First-principles data

1. Eu2ZnGe2OS6 (space group P-421m): r2SCAN spin moment of Eu 6.78 μB
2. bismuth zinc oxyborate (Bi2ZnB2O7) (space group Pba2): HSE06 calculated least direct gap 3.97 eV
3. B2 ZrCo (space group Pm-3m), on the r2SCAN structure: RPA cohesive energy 5.31 eV per atom
4. C14 GdRu2: MACE-MPA-0 (a learned potential that was trained on PBE), at its own relaxed structure and not DFT's volume 18.1 Å³ per atom